First-principles data

1. (010)-oriented 180° domain boundary in polar orthorhombic ZrO$_{2}$, space group Pca2_1, -3% a-axis and 0% b-axis strain transverse to the polar axis, tetragonal pattern maintained, polar layers half a cell out of registry: LDA on r2SCAN+rVV10 geometries (remark: not checked against measurements) wall energy 156.1 mJ/m², rigid-wall hopping barrier for one step, O staying in its cation tetrahedron 9.8 mJ/m²